DFT results

We ran HSE06 on Br hopping between interstitial positions in gallium antimonide (charge state -1) (remark: In r2SCAN, at the highest saddle, a mostly filled level lies 0.26 eV above the host's conduction edge, so with that method's gap the defect may not hold this charge there) and found that its migration energy (E_m) for three-dimensional transport is 0.83 eV.

When Ag hopping between interstitial positions in tetragonal strontium titanate (space group I4/mcm) (charge state +2, unpaired electrons: 1) is calculated with HSE06, the migration energy (E_m) for three-dimensional transport is 2.08 eV.

We ran RPA+ on HSE06's orbitals on Ga hopping between interstitial positions in bixbyite indium oxide (charge state +3) (remark: this method missed its lab check) and found that its migration energy barrier for 3D percolation is 1.09 eV.

When diffusion of Si-site Bi via Si vacancies in 4H-silicon carbide (charge state +1, unpaired electrons: 2) is calculated with RPA+ on r2SCAN's orbitals (remark: The program warned of lost_moment; this method missed its lab check), the migration barrier in the (0 0 1) plane is 6.94 eV.

We ran HSE06 on a learned potential's paths on V_Te migration in tin telluride (space group Pnma) (ion charge: -2, path: the easiest) and found that its barrier height for migration is 0.51 eV.

When Na hopping between interstitial positions in corundum alumina (charge state +1) is calculated with RPA+ on r2SCAN's orbitals (remark: this method missed its lab check), the migration barrier in the (0 0 1) plane is 2.80 eV.

We ran r2SCAN on Au hopping between interstitial positions in orthorhombic yttrium fluoride (space group Pnma) (charge state -1) and found that its migration energy (E_m) for three-dimensional transport is 0.92 eV.

We ran r2SCAN on a learned potential's paths on V_Y migration in C₄Y₃ (space group P4/mnc) (path: the easiest) and found that its barrier height for migration is 1.56 eV.

We ran HSE06 on diffusion of O-site Cl via O vacancies in hexagonal lanthanum oxide (space group P3̄m1) (charge state +3) (remark: The guest and the vacancy have formal charges of one sign, so they may repel, and be kept together only by the definition; In r2SCAN a form with the empty site further from the guest, or the host further rearranged, lies up to 0.2 eV below the lowest compact form) and found that its migration barrier in the (0 0 1) plane is 0.93 eV.

We ran HSE06 on diffusion of Hf-site La via Hf vacancies in monoclinic hafnium oxide (charge state -5) (remark: this method missed its lab check) and found that its [0 0 1] migration barrier is 3.00 eV.

When diffusion of O-site F via O vacancies in β-gallium oxide (charge state +1) is calculated with RPA+ on r2SCAN's orbitals (remark: this method missed its lab check), the [0 1 0] migration barrier is 3.54 eV.

When As hopping between interstitial positions in anatase titanium dioxide (charge state +5) is calculated with r2SCAN (remark: this method missed its lab check), the migration energy barrier for 3D percolation is 1.75 eV.